First-principles data

tetragonal Mg8AgIn2 (P4/mmm) by r2SCAN → partial DOS of Ag 4d states at EF per eV and Ag atom 0.027, partial DOS of In 5s states at EF per eV and In atom 0.048, partial DOS of In 5p states at EF per eV and In atom 0.57
tetragonal Sr2Cu3ZnSb4 (P-4m2) by r2SCAN → partial DOS of Sr 4d states at EF per eV and Sr atom 0.085, partial DOS of Cu 3d states at EF per eV and Cu atom 0.051, partial DOS of Zn 3d states at EF per eV and Zn atom 0.003, partial DOS of Sb 5s states at EF per eV and Sb atom 0.024, partial DOS of Sb 5p states at EF per eV and Sb atom 0.18
cubic Fe7Ni (Im-3m) by r2SCAN → partial DOS of Fe 3d states at EF per eV and Fe atom 0.24, partial DOS of Ni 3d states at EF per eV and Ni atom 0.088
tetragonal NiPd2Zn4 (I4/mmm) by r2SCAN → partial DOS of Ni 3d states at EF per eV and Ni atom 0.47, partial DOS of Pd 4d states at EF per eV and Pd atom 0.19, partial DOS of Zn 3d states at EF per eV and Zn atom 0.009
hexagonal HfTiInC (P-6m2) by r2SCAN → partial DOS of Hf 5d states at EF per eV and Hf atom 0.36, partial DOS of Ti 3d states at EF per eV and Ti atom 0.48, partial DOS of In 5s states at EF per eV and In atom 0.030, partial DOS of In 5p states at EF per eV and In atom 0.10, partial DOS of C 2p states at EF per eV and C atom 0.024
cubic Ni5AuSe8 (F-43m) by r2SCAN → partial DOS of Ni 3d states at EF per eV and Ni atom 0.57, partial DOS of Au 5d states at EF per eV and Au atom 0.21, partial DOS of Se 4p states at EF per eV and Se atom 0.51
hexagonal Sr2Pd12Ge7 (P-6) by r2SCAN → partial DOS of Sr 4d states at EF per eV and Sr atom 0.56, partial DOS of Pd 4d states at EF per eV and Pd atom 0.31, partial DOS of Ge 4s states at EF per eV and Ge atom 0.073, partial DOS of Ge 4p states at EF per eV and Ge atom 0.54
SrCu2Al (R3m) by r2SCAN → partial DOS of Sr 4d states at EF per eV and Sr atom 0.47, partial DOS of Cu 3d states at EF per eV and Cu atom 0.10, partial DOS of Al 3p states at EF per eV and Al atom 0.73
orthorhombic CuNiCoSe4 (Imma) by r2SCAN → partial DOS of Cu 3d states at EF per eV and Cu atom 0.23, partial DOS of Ni 3d states at EF per eV and Ni atom 0.39, partial DOS of Co 3d states at EF per eV and Co atom 0.23, partial DOS of Se 4p states at EF per eV and Se atom 0.38
orthorhombic Sc2AuZn (Pmmn) by r2SCAN → partial DOS of Sc 3d states at EF per eV and Sc atom 0.39, partial DOS of Au 5d states at EF per eV and Au atom 0.041, partial DOS of Zn 3d states at EF per eV and Zn atom 0.006
rhombohedral Mg7In6 (R-3m) by r2SCAN → partial DOS of In 5s states at EF per eV and In atom 0.12, partial DOS of In 5p states at EF per eV and In atom 0.49
cubic Sc2RuAg (Fm-3m) by r2SCAN → partial DOS of Sc 3d states at EF per eV and Sc atom 0.56, partial DOS of Ru 4d states at EF per eV and Ru atom 0.35, partial DOS of Ag 4d states at EF per eV and Ag atom 0.082
ScTiCo4 (F-43m) by r2SCAN → partial DOS of Sc 3d states at EF per eV and Sc atom 0.54, partial DOS of Ti 3d states at EF per eV and Ti atom 0.85, partial DOS of Co 3d states at EF per eV and Co atom 0.74
orthorhombic W3Al (Cmcm) by r2SCAN → partial DOS of W 5d states at EF per eV and W atom 0.28, partial DOS of Al 3p states at EF per eV and Al atom 0.049
monoclinic Ag3AuZn2 (C2/m) by r2SCAN → partial DOS of Ag 4d states at EF per eV and Ag atom 0.039, partial DOS of Au 5d states at EF per eV and Au atom 0.060, partial DOS of Zn 3d states at EF per eV and Zn atom 0.005
LaGa2Sn2 (Cmcm) by r2SCAN → partial DOS of La 5d states at EF per eV and La atom 0.46, partial DOS of La 4f states at EF per eV and La atom 0.14, partial DOS of Ga 4s states at EF per eV and Ga atom 0.097, partial DOS of Ga 4p states at EF per eV and Ga atom 0.24, partial DOS of Sn 5s states at EF per eV and Sn atom 0.054, partial DOS of Sn 5p states at EF per eV and Sn atom 0.38
tetragonal ordered CaMg0.8Zn0.2 (P4/mmm) by r2SCAN → partial DOS of Ca 3d states at EF per eV and Ca atom 0.79, partial DOS of Zn 3d states at EF per eV and Zn atom 0.005
monoclinic Zn2InGa6 (C2/m) by r2SCAN → partial DOS of Zn 3d states at EF per eV and Zn atom 0.012, partial DOS of In 5s states at EF per eV and In atom 0.17, partial DOS of In 5p states at EF per eV and In atom 0.30, partial DOS of Ga 4s states at EF per eV and Ga atom 0.085, partial DOS of Ga 4p states at EF per eV and Ga atom 0.31
orthorhombic KLa4Te5 (Immm) by r²SCAN+rVV10 → partial DOS of La 5d states at EF per eV and La atom 0.81, partial DOS of La 4f states at EF per eV and La atom 0.18, partial DOS of Te 5s states at EF per eV and Te atom 0.002, partial DOS of Te 5p states at EF per eV and Te atom 0.053
Mg3Pd (Pmmn) by r2SCAN → partial DOS of Pd 4d states at EF per eV and Pd atom 0.15
hexagonal ScWC2 (P63/mmc) by r2SCAN → partial DOS of Sc 3d states at EF per eV and Sc atom 0.23, partial DOS of W 5d states at EF per eV and W atom 1.28, partial DOS of C 2p states at EF per eV and C atom 0.65
orthorhombic La6Cu2Ag (Immm) by r2SCAN → partial DOS of La 5d states at EF per eV and La atom 1.25, partial DOS of La 4f states at EF per eV and La atom 0.12, partial DOS of Cu 3d states at EF per eV and Cu atom 0.10, partial DOS of Ag 4d states at EF per eV and Ag atom 0.082
tetragonal Y5PdAl4 (P4/mmm) by r2SCAN → partial DOS of Y 4d states at EF per eV and Y atom 0.41, partial DOS of Pd 4d states at EF per eV and Pd atom 0.14, partial DOS of Al 3p states at EF per eV and Al atom 0.17
Ac3Cu2RuO9 (C2/m) by r²SCAN+U → partial DOS of Cu 3d states at EF per eV and Cu atom 0.049, partial DOS of Ac 6d states at EF per eV and Ac atom 0.009, partial DOS of Ac 5f states at EF per eV and Ac atom 0.003, partial DOS of Ru 4d states at EF per eV and Ru atom 0.38, partial DOS of O 2p states at EF per eV and O atom 0.026